{"formula": "monoclinic HfO2", "case": "complex formed by In replacing Hf and Si replacing Hf", "xc": "HSE", "remark": "some electrons of In_Hf–Si_Hf(-3) may be the host's own; shallow levels aren't counted", "min. stable charge state [e]": -3}
{"formula": "Lu2SiO5", "sg": "P21/c, No. 14", "case": "H at an interstitial site, under the most favorable growth conditions for the defect", "xc": "r²SCAN with HSE06 band edges", "defect formation energy E^f for a mid-gap Fermi level [eV]": 1.29}
{"formula": "FeSi-type RuGe", "case": "(100)-oriented surface, Ru-terminated, with Ge beneath, from the bulk band edges", "xc": "r²SCAN", "conduction band minimum below the vacuum level [eV]": 4.48}
{"formula": "MgS0.111Se0.889", "sg": "F-43m, No. 216", "case": "random alloy", "xc": "r²SCAN+rVV10", "ΔH_mix [meV/atom]": 2.1, "symmetric Margules parameter W [eV per shared site]": 0.042, "theoretical density [g/cc]": 3.18, "excess volume relative to Vegard's law [%]": 0.0}
{"formula": "Na3HoCl6", "sg": "P21/c", "case": "(001) surface, ending in NaCl over Cl, from the bulk band edges", "xc": "r²SCAN+rVV10", "remark": "4f levels left out", "conduction band minimum below the vacuum level [eV]": 1.60}
{"formula": "BaIr2Si2", "sg": "P21/c, No. 14", "case": "Ir and Si on each other's sites, charge: 0", "xc": "r²SCAN", "defect formation energy E_form of a closely spaced antisite pair [eV]": 3.59}
{"formula": "C12H22CaO14", "sg": "C2, No. 5", "case": "(201)-oriented surface, terminated by H (out of HO), with O, HO (out of H3O), H2C2, 2 H (out of H3O), HC2, O (out of HO) and O beneath", "xc": "r²SCAN+rVV10", "perpendicular relaxation of the outermost hydrogen atoms away from the slab's central plane [Å]": -0.18}
{"formula": "SrSnF6", "sg": "Fm-3m, No. 225", "case": "Sb replacing Sn", "xc": "r²SCAN with HSE06 band edges", "emission FWHM at 300 K for hole capture in charge state 0 [eV]": 0.93}
{"formula": "Cr5Se8", "sg": "C2/m, No. 12", "case": "(20-1)-oriented surface, Se-terminated, with Cr, Se and Se beneath", "xc": "r²SCAN", "half the trace of the surface stress tensor (tensile positive) [N/m]": 0.2}
{"formula": "HfTi3N", "sg": "Pmn21, No. 31", "case": "(001)-oriented surface, terminated by half a plane of N, with HfTi3 beneath", "xc": "r²SCAN", "mean E_surf [J/m²]": 2.47, "isotropic part of the mean tensile surface stress [N/m]": 1.1}
{"formula": "zinc-blende ZnSe", "sg": "F-43m", "case": "Al on Zn's site next to Al on Zn's site", "xc": "r²SCAN", "E_bind (positive if bound) for Al_Zn^{•} + Al_Zn^{•} → (Al_Zn-Al_Zn)^{••} [eV]": -0.40}
{"formula": "SrY2O4", "sg": "Cmcm", "case": "F on O's site, site 4c at 0 0.45 0.25", "xc": "r²SCAN with HSE06 band edges", "(+/0) thermodynamic transition level above the valence band edge [eV]": 4.67, "(+/0) thermodynamic transition level below the conduction band edge [eV]": 0.03}
{"formula": "wurtzite-stannite Ag2ZnSiS4", "case": "F replacing S, Wyckoff 2a (0, 0.39, 0.85), at the chemical potential limit that most favors the defect", "xc": "r²SCAN with HSE06 band edges", "defect formation energy E^f for a mid-gap Fermi level [eV]": 1.27}
{"formula": "MgB7", "sg": "Imma, No. 74", "case": "Mg vacancy, reduced coordinates (0, 0.25, 0.63), position 4e", "xc": "r²SCAN with HSE06 band edges", "emission FWHM at 300 K for electron capture in charge state -1 [eV]": 0.45}
{"formula": "ZnSi0.25Sn0.75As2", "sg": "I-42d, No. 122", "case": "random alloy", "xc": "r²SCAN+rVV10", "mean separation between nearest-neighbor tin and arsenic atoms [Å]": 2.60, "mean separation between nearest-neighbor silicon and arsenic atoms [Å]": 2.39}
{"formula": "Nd2(C2O4)3·6H2O", "sg": "P-1, No. 2", "case": "(01-1)-oriented surface, terminated by half a plane of C2H4, with O beneath", "xc": "r²SCAN+rVV10", "perpendicular relaxation of the outermost carbon atoms away from the slab's central plane [Å]": 0.22}
{"formula": "SrAu2F12", "sg": "P-4m2", "case": "(001) surface, ending in F over AuF4, from the bulk band edges", "xc": "HSE", "conduction band minimum below the vacuum level [eV]": 7.52}
{"formula": "Bi12GeO20", "sg": "I23, No. 197", "case": "Al replacing Ge", "xc": "r²SCAN with HSE06 band edges", "number of unpaired electrons (q = +1)": 0.00, "number of unpaired electrons (q = 0)": 1, "number of unpaired electrons (q = -1)": 0.00}
{"formula": "La2MgTe4", "sg": "I-42d", "case": "(101) surface, ending in half a plane of La over Te, from the bulk band edges", "xc": "r²SCAN+rVV10", "conduction band minimum below the vacuum level [eV]": 3.12}
{"formula": "Sr2FeUO6", "sg": "P21/c, No. 14", "case": "(10-1)-oriented surface, O-terminated, with O beneath", "xc": "r²SCAN+U", "half the trace of the surface stress tensor (tensile positive) [N/m]": 0.2}
{"formula": "KNb3O8", "sg": "Cmcm, No. 63", "case": "K vacancy", "xc": "r²SCAN with HSE06 band edges", "remark": "further charges may be stable", "number of unpaired electrons (q = +1)": 0.00, "number of unpaired electrons (q = 0)": 1, "number of unpaired electrons (q = -1)": 0.00}
{"formula": "monoclinic ZrO2", "case": "complex formed by Al replacing Zr and F at an interstitial site", "xc": "HSE", "remark": "Al_Zr–F_i(0) can rearrange into a lower defect; Al_Zr–F_i can rearrange into a lower defect; the host may rearrange around F_i(0); F_i can rearrange into a lower defect", "E_bind (positive if bound) for Al_Zr^{×} + F_i^{×} → (Al_Zr-F_i)^{×} [eV]": 2.02}
{"formula": "Na2CuV2O4F6·2H2O", "sg": "P21/c, No. 14", "case": "(100)-oriented surface, F-terminated, with Na beneath, from the bulk band edges", "xc": "HSE", "VBM depth below vacuum [eV]": 8.20}
{"formula": "inverse spinel Zn2SnO4", "sg": "Imma, No. 74", "case": "O vacancy, Wyckoff position 8h (0, 0.02, 0.23)", "xc": "r²SCAN with HSE06 band edges", "remark": "further charges may be stable", "number of unpaired electrons (q = +2)": 0.00, "number of unpaired electrons (q = +1)": 1, "number of unpaired electrons (q = 0)": 0.00}